Compound; Space group; System; Method; Remark; CBM effective mass [m0]
SnIn4SiO10; Amm2; -; r2SCAN; -; 0.25
Li5F3Cl2; R-3m; at 1.5 GPa; rev-vdW-DF2; -; 0.71
Si5GeN8; Cc; +4.5% shear strain between [001] and [010]; PBE+D3(BJ); -; 0.57
GeZrTi2O8; I-4m2; -; PBE; -; 1.02
GeSc2Se2Te2; I-4m2; -; r2SCAN; -; 0.50
NaAsF4; R-3m; -; LDA; doubtful; 1.81
Ag3Na3O2I2; P-4m2; +1% biaxial strain in the (001) plane; PBEsol; -; 0.23
α-NaS; -; +2% biaxial strain in the (0001) plane, other dimensions held; GLLB-SC; -; 0.42
VNbO5; Cm; +2.25% shear strain between [010] and [100]; PBE; -; 1.57
Ga2ScBN4; P3m1; -; rev-vdW-DF2; -; 0.58
Ga2InScO6; Cm; -1% biaxial strain in the (001) plane; LDA; -; 0.26
BiSbSe3; -; sheet, +0.75% biaxial strain in its plane; LDA; -; 0.10
NaLiNb2O6; R3; -1.6% uniaxial strain along [0001]; GLLB-SC; -; 1.64
Ag2AlGaSe4; I-4; -; MS2; -; 0.13
YLuAl2O6; P-3m1; -; PBEsol; -; 0.39
Ti2Pt2AlP; R3m; -; r2SCAN; -; 0.58
AlCuCl4; P2/m; -; r2SCAN; -; 0.49
Al2Te3; R3; +3% shear strain between [1-100] and [0001]; PBE; -; 0.16
GaSc4Y2N7; R3m; -; LAK; -; 0.34
Ti2SnPb3O9; Cmmm; -; PBEsol; doubtful; 1.20
OsTeSe; Pmn21; -; WC; -; 0.38
pyrochlore Zr2Y2O7; -; -0.8% biaxial strain in the (001) plane; r2SCAN+rVV10; -; 0.75
SnMg2GeO6; R3; -; PBE; -; 0.32
Al2YLaO6; P4/mmm; -; TPSS; -; 0.47
Ga4NP3; P-4m2; +2.25% shear strain between [100] and [001]; rev-vdW-DF2; -; 0.07
SnMoS4; P-6m2; -; r2SCAN+rVV10; doubtful: the gap is so narrow that the bands may be inverted; 0.56
monoclinic HfO2; P21/c; +0.5% biaxial strain in the (010) plane; LDA; -; 1.37
TaLaPb2O6; Pmm2; -; r2SCAN+rVV10; -; 0.42
W2GaCuO8; C2/c; -2% biaxial strain in the (100) plane; PBEsol; doubtful; 1.78
MoSeTe; P-6m2; -; LDA; doubtful; 0.46
HfZrO4; Pmmn; +2.4% biaxial strain in the (001) plane; PBE; -; 0.90
Zn3CdMg2O6; Cm; -; r2SCAN; -; 0.25